With DFT-HSE06, we obtain for NaRhS2 in P-3m1, no. 164 a calculated direct band gap of 2.183 eV.